Calculated properties

Au6InGe (space group Cmmm, #65) was studied in DFT (LDA) (remark: doubtful: it includes the strain energy of another functional's geometry), where its energy relative to the I4/mmm order equals 5.425 meV/atom.
FeIr2Al4 (space group P4/mmm, #123) was studied in WC (remark: doubtful: it includes the strain energy of another functional's geometry), where its energy relative to the I4/mmm order equals -16.91 meV/atom.
NiAu2 (space group Cmmm, #65) (Amm2 site ordering) was studied in WC (remark: doubtful: it includes the strain energy of another functional's geometry), where its energy relative to the I4/mmm order equals 38.73 meV/atom.
In4SiS3 (space group Pmmm, #47) was studied in DFT (LDA) (remark: doubtful: it includes the strain energy of another functional's geometry), where its energy relative to the I4/mmm order equals 9.287 meV/atom.
Within TM, Fe5GaAl2 (space group P4_2/mmc, #131) (remark: doubtful: it includes the strain energy of another functional's geometry) is found to have an energy relative to the I4/mmm order of 5.804 meV/atom.
Ti5CuNi2 (space group P4_2/mmc, #131) was studied in BEEF-vdW (remark: doubtful: it includes the strain energy of another functional's geometry), where its energy relative to the I4/mmm order equals -3.458 meV/atom.
Sc2TiN3 (space group Cmmm, #65) was studied in DFT-HSE06 (remark: doubtful: it includes the strain energy of another functional's geometry), where its energy relative to the I4/mmm order equals 7.181 meV/atom.
CdSn2S3 (space group I4/mmm, #139) (I4mm site ordering) was studied in DFT-HSE06 (remark: doubtful: it includes the strain energy of another functional's geometry), where its energy relative to the I4/mmm order equals 0.012 meV/atom.
Within N12, CoNiAu2Sn8 (space group Pmmm, #47) (remark: doubtful: it includes the strain energy of another functional's geometry) is found to have an energy relative to the I4/mmm order of -1.018 meV/atom.
Sr6ZnAl (space group Cmmm, #65) was studied in DFT-r2SCAN (remark: doubtful), where its energy relative to the I4/mmm order equals -1.727 meV/atom.
Ta3HfO8 (space group Pmmm, #47) was studied in DFT-HSE06 (remark: doubtful: it includes the strain energy of another functional's geometry), where its energy relative to the I4/mmm order equals 1.247 meV/atom.
Rh2ZnPdBi8 (space group Cmmm, #65) was studied in PET-OMAD-S (machine-learned potential), where its energy relative to the I4/mmm order equals 2.528 meV/atom.
Within rMS-RPBEl, Pd4Cu3Ga (space group Cmmm) (Cmmm order with 33% unlike pairs) (remark: doubtful: it includes the strain energy of another functional's geometry) is found to have an energy relative to the I4/mmm order of 12.29 meV/atom.
Sc6CoNi (space group Pmmm, #47) was studied in DFT-r2SCAN (remark: doubtful: it includes the strain energy of another functional's geometry), where its energy relative to the I4/mmm order equals -50.80 meV/atom.
Within MS2, Ca4BiTe2Br (space group Cmme, #67) (remark: doubtful: it includes the strain energy of another functional's geometry) is found to have an energy relative to the I4/mmm order of 16.11 meV/atom.
La4Bi3Te (space group Pmmm) was studied in MS-PBEl (remark: doubtful: it includes the strain energy of another functional's geometry), where its energy relative to the I4/mmm order equals 2.410 meV/atom.
Within vdW-DF2, Fe5CoRh2 (space group P4/mmm, #123) (remark: doubtful: it includes the strain energy of another functional's geometry) is found to have an energy relative to the I4/mmm order of -6.672 meV/atom.
Within r2SCANh, NaAcPb2S4 (space group F222, #22) (remark: doubtful: it includes the strain energy of another functional's geometry) is found to have an energy relative to the I4/mmm order of 17.45 meV/atom.
AgBiSb2Te4 (space group Pmmm, #47) was studied in DFT-r2SCAN, where its energy relative to the I4/mmm order equals -4.487 meV/atom.
Within DFT-r2SCAN, In2AlSb3 (space group Cmmm) is found to have an energy relative to the I4/mmm order of 2.994 meV/atom.
Within rSCAN, Cs3H2F (space group Cmcm, #63) (remark: doubtful: it includes the strain energy of another functional's geometry) is found to have an energy relative to the I4/mmm order of -1.951 meV/atom.
Within DFT-HSE06, NbW5Mo2 (space group P4_2/mmc, #131) (remark: doubtful: it includes the strain energy of another functional's geometry) is found to have an energy relative to the I4/mmm order of -0.068 meV/atom.
Within DFT-HSE06, LiAg2Cl3 (space group Cmmm, #65) (remark: doubtful: it includes the strain energy of another functional's geometry) is found to have an energy relative to the I4/mmm order of 0.320 meV/atom.
Within PET-OMat-S (machine-learned potential), Yb4SiSe3 (space group Pmmm) is found to have an energy relative to the I4/mmm order of 10.10 meV/atom.